Calculated properties

(cyclopentadienyl)tris(dimethylamido)hafnium adsorbed on a full inhibitor layer of 2,2,6,6-tetramethyl-3,5-heptanedione (enol) (bound by Hthd + OH* → C11H19O2* + H2O; 1.7 per nm²) on OH-terminated amorphous HfO2 (6.7 OH nm⁻²) (1.19 nm² cell) was studied in optB88-vdW//r²SCAN+rVV10 (remark: not checked against measurements; one patch of a glass that a learned potential made), where its molecular adsorption energy (negative if bound) equals -1.01 eV. A surface Zn atom (bonded to 3 O, and to Cl of the adsorbate; 1.8 Å below the adsorbate-free surface's top heavy atom) beside intact adsorbed SiH2Cl2 on pristine surface of amorphous InGaZnO4 (coverage 0.86 per nm²) was studied in HSE06 ΔSCF on r²SCAN+rVV10 geometries (remark: its lab check passed, but had no case like this; one small patch, and a learned potential made the glass; at best metastable, as a reacted form is lower), where its core-level Zn 2p3/2 binding-energy shift (relative to the substrate's own line) equals 0.71 eV. Within LAK on r²SCAN geometries, a Ga atom (bonded to 4 O; 3.70 Å from the defect) at interstitial H (charge -1; as a hydroxyl; nearest metals Ga at 2.3 Å, Zn at 2.5 Å, Zn at 2.8 Å, Zn at 2.9 Å and Zn at 3.0 Å) in a-Ga-Zn-O (cation ratio Ga:Zn = 1:1) (remark: such values missed their lab check; a learned potential made the glass; metals trap two of the electrons, and in HSE06 such forms are almost never as stable as charge +1; includes a lasting rearrangement of the glass; the sign means little, as η is near 1) is found to have a quadrupole coupling C_Q of ⁷¹Ga of 20.0 MHz. Within rev-vdW-DF2, C on S's site in free-standing monolayer 1T-ZrS2 is found to have a most stable charge with Fermi level in mid gap of 0.00 e. MoO2Br2 adsorbed on amorphous Al2O3 with 7.2 OH per nm² (1.11 nm² cell) was studied in transition-state theory on optB88-vdW//r²SCAN+rVV10 (remark: not checked against measurements; includes a surface proton's move; one patch of a glass that a learned potential made; the slab has a lower form), where its Arrhenius activation energy of molecular desorption (250 °C) equals 1.50 eV, its log10 of the rate constant of molecular desorption in s⁻¹ (150 °C) equals 0.5, its log10 of the rate constant of molecular desorption in s⁻¹ (250 °C) equals 3.9, its log10 of the rate constant of molecular desorption in s⁻¹ (350 °C) equals 6.2 and its log10 of the rate constant of molecular desorption in s⁻¹ (450 °C) equals 7.9. Within transition-state theory on rev-vdW-DF2//r²SCAN+rVV10, the reaction Hf(NMe2)4 → C8H23HfN4* + H* (by C-H scission; Hf(NMe2)4 = tetrakis(dimethylamido)hafnium) at a full inhibitor layer of pyridine (bound by pyridine → pyridine*; 2.5 per nm²), less one molecule per cell, on bare ruthenium(0001) (1.57 nm² cell, gas at 10 Pa) (remark: not checked against measurements; other bonds change too; the inhibitors move aside, over an unknown barrier; with estimated vibrations) is found to have a Arrhenius activation energy of the reaction from the adsorbed state (250 °C) of 0.09 eV, a log10 of the rate constant of the reaction from the adsorbed state in s⁻¹ (250 °C) of 7.8, a log10 of the reverse rate constant in s⁻¹ (250 °C) of 8.5 and a log10 of the reaction probability per collision (250 °C) of -2.8. The reaction O-H* + AlMe3 → O-AlMe2* + CH4 (AlMe3 = trimethylaluminium) at a full inhibitor layer of (dimethylamino)trimethylsilane (bound by SiMe3(NMe2) + H* → SiC3H9* + C2H7N; 2.8 per nm²) on OH-terminated amorphous SiO2 (4.1 OH nm⁻²) (1.45 nm² cell) was studied in r²SCAN+rVV10 (remark: one patch of a glass that a learned potential made; the slab has a lower form), where its Bader charge of the reacting O atom at the transition state equals -1.55 e, its Bader charge of the reacting H atom at the transition state equals 0.52 e, its Bader charge of the reacting Al atom at the transition state equals 2.41 e and its Bader charge of the reacting C atom at the transition state equals -0.70 e. Within rev-vdW-DF2, NH3* → NH2* + H* on Mo(110) precovered with 2.7 CH2CHCH2/nm² (1.12 nm² cell) (remark: not checked against measurements) is found to have a reaction energy (each species adsorbed separately) of -0.96 eV. the gas-phase ion-pair formation e⁻ + Ti(MeCp)I3 → Ti(MeCp)I2⁺ + I⁻ + e⁻ was studied in PBE0-D3(BJ)//ωB97X-D3(BJ) (remark: not checked against measurements), where its thermochemical threshold energy at 0 K equals 6.67 eV. The initial uptake of (cyclopentadienyl)trimethoxohafnium with no inhibitor on clean W(110) vs. a-Si3N4 bearing 4.3 NH2/nm² and 4.3 NH/nm² (precursor at 10 Pa) was studied in transition-state theory on optB88-vdW//r²SCAN+rVV10 (no better than guessing on published processes) (remark: r2SCAN+rVV10 missed its lab check on sticking probabilities; first steps on ideal surfaces, not a film's selectivity; one patch of a glass that a learned potential made; the slab has a lower form; this approach missed its lab check on selectivity; uptake on W(110) may be too high), where its log10 of the uptake rate on W(110) over that on Si3N4 (150 °C) equals 3.2, its log10 of the uptake rate on W(110) over that on Si3N4 (250 °C) equals 3.8 and its log10 of the uptake rate on W(110) over that on Si3N4 (350 °C) equals 4.5. An O atom (bonded to 2 In and 2 Zn at 1.98 to 2.16 Å) in amorphous oxide with a metal composition of In:Ga:Zn = 2:1:3 (defect-free, quenched sample 1) was studied in r2SCAN meta-GGA (remark: such values missed their lab check; a learned potential made the glass), where its quadrupole coupling C_Q of ¹⁷O equals 1.78 MHz and its field-gradient asymmetry η equals 0.43. NiAl (CsCl structure) Σ3 (112)[1-10] STGB containing interstitial F (1.24 solute atoms per nm²) was studied in PBEsol + Landauer transport (remark: the same calculation in r2SCAN missed its lab check on pure metals' clean boundaries; may not be converged), where its specific resistance added to the clean boundary's equals 0.128 fΩ m², its specific resistance equals 0.408 fΩ m², its mean electron reflection probability equals 30.0 % and its Landauer conductance per area equals 0.7353 ×10¹⁵ S/m². Within r²SCAN+rVV10 on rescaled rev-vdW-DF2 geometries, a single N-for-Ta substitution 4.2 Å under the terminating Si plane of TaSi2(10-12) (N relaxes off the site) (remark: the same calculation in rev-vdW-DF2 missed its lab check on pure metals) is found to have a substitution energy (N taken from gaseous NH3 minus 3/2 H2, Ta returned to solid Ta) of 5.28 eV. Within DD-PBE0 on HSE06 geometries, Va_{O}–Va_{O} in hexagonal La2O3 in P-3m1 (charge -3, spin 3/2, on the O site with 4 La at a mean 2.39 Å and the O site with 4 La at a mean 2.39 Å, about C2h symmetry, nucleus: La with 6 O at 2.37 to 2.84 Å, 3.72 Å from the atom with the most spin, mean of 4 alike) (remark: the ground state is unsure) is found to have a net spin on the atom (in its Voronoi cell) of 0.160 electrons. Within HSE06-D3(BJ)//r²SCAN+rVV10, the etch step (*Si)2(*SiH)SiF + HF(g) + NH3(g) → (*Si)2SiF2 + *SiH2 + NH3(g) (HF breaking the Si-Si dimer bond, with NH3 as the proton's relay) on Si(100)-(2×1) surface with every surface dimer terminated by one H per atom (1.18 nm² cell) (remark: r2SCAN+rVV10 missed its lab check on barriers; a higher saddle may lie on the way; the saddle covers only a later part of the step; the saddle covers only part of the step) is found to have a reverse barrier (from the adsorbed products) of 1.11 eV. Within transition-state theory on rev-vdW-DF2//r²SCAN+rVV10, HfCl4 adsorbed on a full inhibitor layer of butanethiol (bound by BuSH + OH* → C4H9S* + H2O; 2.7 per nm²), less one molecule per cell, on amorphous TiO2 with 4.1 OH per nm² (1.46 nm² cell, gas at 10 Pa) (remark: not checked against measurements; one patch of a glass that a learned potential made; with estimated vibrations) is found to have a log10 of the equilibrium fractional coverage by the intact molecule, ignoring reactions (250 °C) of 0.0.